- intermediate species in the vapor-phase ligand exchange of Zr(CH₃)₂F₂ with Al(CH₃)₃ producing Zr(CH₃)₃F and Al(CH₃)₂F, singlet, with both the old and the new bonds: ωB97X-D3(BJ) scissile Zr–F bond distance 2.17 Å, MBO(Zr–F) for the bond broken during the reaction 0.36, scissile Al–C bond distance 2.07 Å, MBO(Al–C) for the bond broken during the reaction 0.71, Zr–C separation for the bond created by the reaction 2.49 Å, MBO of the Zr–C bond that forms in the reaction 0.43